r2SCAN+rVV10 shifted to the HSE06 gap run on Na3Sr2EuBiSb2 in #38 finished: refractive index n along [100] at λ = 589 nm = 3.07, index of refraction for b-polarized light (589 nm) = 3.11, RI at 589 nm (along c) = 3.06
r2SCAN run on Sr3InTi2O9 in #164 finished: DOS at EF = 0.31 per eV per atom
r2SCAN+rVV10 run on Ag5PTe4Br2 in Amm2 finished: heat of formation = -0.14 eV per atom
r2SCAN run on Ca2Rh3Ga in #166 finished: average Bader charge of Ca = 1.32 e, average Bader charge of Rh = -0.91 e, average Bader charge of Ga = 0.10 e